Calculated properties

crystal & space group & case & method & remark & result \\
\hline
4H-SiC & P6$_{3}$mc, No. 186 & pair made of a C-on-Si antisite defect and a Si-on-C antisite defect (CSi–SiC), 4H polytype, charge 0, on the Si site with 4 C at 1.88 to 1.89 Å and the C site with 4 Si at 1.88 to 1.90 Å, atom: Si with 1 C at 1.85 Å and 3 Si at 2.19 to 2.20 Å, part of the defect & PBEsol ΔSCF on r2SCAN geometries & such values missed their lab check; the frozen core may make Si's shifts 10 to 20% too large & Si 2p core-level binding energy shift relative to the average over Si sites in the perfect crystal -2.15 eV \\
alpha-Al$_{2}$O$_{3}$ & R$\bar{3}$c, No. 167 & interstitial Ni (Ni$_{i}$), charge -1, spin 1/2, about C1 symmetry, nucleus: O with 4 Al at 1.79 to 2.15 Å, 2.72 Å from the atom with the most spin & HSE06 & this charge is never the stable one & Fermi contact hyperfine coupling a$_{iso}$ of ¹⁷O -81.7 MHz; anisotropic part b of the ¹⁷O hyperfine interaction (A∥ = a$_{iso}$ + 2b) -3.56 MHz; ¹⁷O quadrupole coupling constant 1.59 MHz; η$_{Q}$ 0.22; integrated spin magnetization in the atom's Voronoi volume 0.031 electrons; net s-electron spin within the atom's projector augmented-wave sphere 0.008 electrons \\
Nb$_{4}$N$_{3}$ & I4/mmm, No. 139 & Fe dopant on a Nb site (FeNb), the lowest of the inequivalent sites, rich limits set by the pure elements or spontaneous vacancies, ignoring other compounds & PBEsol on r2SCAN geometries & not checked against measurements & dissolution energy of Fe from bulk Fe (Nb-rich) 2.37 eV; dissolution energy of Fe from bulk Fe (N-rich) 0.34 eV \\
reaction H2* → 2 H* on Al-terminated θ-CuAl2(001) precovered with 7.5 I per nm² & - & 1.46 nm² cell & harmonic transition-state theory on RPBE//rev-vdW-DF2 & the surface itself rearranges; the layer rearranges into a higher form than its reference, and a lower one may exist; may include a further rebuilding of the surface & log₁₀ of the forward rate constant k$_{f}$ (s⁻¹) at 200 °C -5.4; log₁₀ of the forward rate constant k$_{f}$ (s⁻¹) at 300 °C -2.9; log₁₀ of the forward rate constant k$_{f}$ (s⁻¹) at 400 °C -1.1; log10 of the reverse reaction rate per site in s⁻¹ at unit coverages and 300 °C 4.1; decadic logarithm of the reactive sticking coefficient at 300 °C in the absence of blocking by the layer -14.7 \\
the aqueous cleavage of the Zr-O bond of ZrF3-OZr(OH)3 (a cluster model of ZrO2) by HF & - & 3 further explicit waters, etchant at 1 mol/L, a path on which the metal first binds the new group & r2SCAN-D4/SMD//B3LYP-D4 & this method missed its lab check; includes the metal's uptake of water; the metal may hold too few waters; forms with a further bridge, which can be much lower, were left out & ΔG‡(TS1) vs. separated reactants (Zr–F formation + H transfer, 25 °C) -71.1 kJ/mol; free energy of intermediate 1 (bond not yet cleaved, new ligand other than water bound to the metal) at 25 °C with respect to the separated reactants -135.2 kJ/mol; Gibbs free energy of TS2 (2 H transfers) relative to the separated reactants at 25 °C -81.9 kJ/mol; ΔG of the second intermediate vs. separated reactants (bond intact, new ligand other than H2O on the metal, 25 °C) -138.0 kJ/mol; relative Gibbs energy of TS3 (Zr-O scission, 25 °C, separated reactants = 0) -86.6 kJ/mol \\
ligand redistribution IrCl(CO)$_{3}$(g) + Si$_{2}$H$_{6}$(g) → IrH(CO)$_{3}$(g) + SiH$_{3}$SiH$_{2}$Cl(g) & - & - & ωB97X-D3(BJ) & - & singlet TS entropy with respect to the isolated reactants (step 2 of 2, 298 K, 1 bar) -169.9 J/(mol K); ΔZPE‡ relative to separated reactants (singlet path, step 2 of 2) 5.4 kJ/mol \\
wurtzite AlN & - & Ag dopant on an Al site (AgAl), charge -1, spin 1/2, about C3v symmetry, nucleus: N with 3 Al at 1.81 to 1.84 Å and 1 Ag at 2.18 Å, 3.49 Å from the atom with the most spin, mean of 3 alike & r2SCAN on HSE06 geometries & - & ¹⁴N nuclear quadrupole coupling constant 1.03 MHz; integrated spin magnetization in the atom's Voronoi volume 0.070 electrons \\
amorphous multicomponent oxide with In, Ga and Zn cations in a mole ratio of 3:2:1 & - & O atom (bonded to 1 In, 1 Ga and 1 Zn; 3.30 Å from the defect) at an O vacancy (charge 0; the missing O was bonded to 1 In, 1 Ga and 1 Zn; nearest metals In at 1.8 Å, Ga at 2.5 Å, Zn at 2.6 Å, Zn at 2.7 Å and In at 3.3 Å) & r2SCAN & such values missed their lab check; a learned potential made the glass; it may ionize in a larger cell & C_Q (e²qQ/h) of ¹⁷O 4.47 MHz; asymmetry parameter η of the electric field gradient tensor 0.69 \\
interstitial Ru in amorphous CaMgSi$_{2}$O$_{6}$ & - & charge 0, mean over cells' lowest sites & PBEsol on r2SCAN geometries & not checked against measurements; a learned potential made the glass & incorporation energy with respect to bulk Ru 4.42 eV; E$_{sol}$ (ref. free Ru atom) -3.35 eV \\
one S atom on free-standing graphene with a single C vacancy whose 3 rim atoms are replaced by N & - & - & r2SCAN+rVV10 & barely checked against measurements & atomic binding energy at the strongest binding site (free-atom reference, exothermic positive) 2.14 eV; change in adsorption energy from the pristine sheet to the deepest site, negative if more strongly bound -1.57 eV \\
aqueous etching of the Hf–O linkage of the cluster Hf(OH)$_{3}$-OY(OH)$_{2}$(H$_{2}$O), a model of doped or mixed HfO$_{2}$, by H$_{3}$PO$_{4}$ & - & 3 further explicit waters, etchant at 1 mol/L, a path on which the metal first binds the new group & PBE0-D3(BJ)/SMD//B3LYP-D4 & this method missed its lab check; the metal has fewer neighbors than in many solids, so may react far more easily than its film; the metal may hold too few waters; ωB97M-V's barriers on metals are below measured ones; forms with a further bridge, which can be much lower, were left out & Gibbs free energy barrier at 25 °C (largest rise from the reactants or any preceding minimum, including off-path minima) 51.9 kJ/mol; log10 of the pseudo-first-order Eyring rate constant per bond in s⁻¹ at 25 °C and 1 mol/L etchant 3.7 \\
gaseous PtBr(CO)2 & - & name: bromodicarbonylplatinum & G0W0@ωB97X-D3(BJ)//ωB97X-D3(BJ) & not checked against measurements & electron binding energy of occupied level 7, numbered downward from the highest with degenerate levels taken together 11.1 eV; electron binding energy of occupied level 8, numbered downward from the highest with degenerate levels taken together 11.5 eV; electron binding energy of occupied level 9, numbered downward from the highest with degenerate levels taken together 11.5 eV; electron binding energy of occupied level 10, numbered downward from the highest with degenerate levels taken together 11.8 eV; electron binding energy of occupied level 11, numbered downward from the highest with degenerate levels taken together 12.8 eV; electron binding energy of occupied level 12, numbered downward from the highest with degenerate levels taken together 17.1 eV \\